Calculated properties

* rhombohedral Sb4S3 (R-3m): MS-B86bl density of states within about 0.4 eV of the Fermi level 0.109 states/eV per atom
* trigonal Cr2ZrSe8 (P-3m1): rVV10 density of states within about 0.4 eV of the Fermi level 0.703 states/eV per atom
* orthorhombic SnAl5Pd3Ru3 (Cmm2), lattice fixed to that of Ru3Pd3Al5Ga: LAK density of states within about 0.4 eV of the Fermi level 0.200 states/eV per atom
* cubic Pt3O4 (Pm-3n), -0.5% strain applied along the [001] axis: DFT (r2SCAN) (remark: doubtful) density of states within about 0.4 eV of the Fermi level 0.618 states/eV per atom
* orthorhombic AlWSe4 (Pmmm): DFT-PBEsol density of states within about 0.4 eV of the Fermi level 0.550 states/eV per atom
* hexagonal InHf4C3 (P63/mmc): OFR2 density of states within about 0.4 eV of the Fermi level 0.211 states/eV per atom
* tetragonal Al2PtRh2IrMn2 (I-4): DFT (r2SCAN) density of states within about 0.4 eV of the Fermi level 0.229 states/eV per atom, spin polarisation near the Fermi level 53.30 %, largest spin moment on one atom 3.916 μB, energy relative to the P-4m2 order with 100% unlike pairs 13.12 meV/atom
* monoclinic HgPbTe2 (C2/m): DFT (LDA) density of states within about 0.4 eV of the Fermi level 0.323 states/eV per atom
* tetragonal Ni4Co15Fe (P4/mmm), external pressure of 2.5 GPa: DFT-PBEsol density of states within about 0.4 eV of the Fermi level 1.111 states/eV per atom, spin polarisation near the Fermi level -58.00 %, largest spin moment on one atom 2.440 μB
* rhombohedral Sn3C6Si5 (R3m): DFT (r2SCAN) density of states within about 0.4 eV of the Fermi level 0.148 states/eV per atom
* Nb7C2N5 (Immm): DFT (r2SCAN) density of states within about 0.4 eV of the Fermi level 0.415 states/eV per atom
* trigonal NbHf4S8Te2 (P3m1), -1% strain applied along the [11-20] axis: r²SCAN+rVV10 density of states within about 0.4 eV of the Fermi level 0.281 states/eV per atom, energy relative to the unstrained cell 0.875 meV/atom, uniaxial stress, positive in tension -1.224 GPa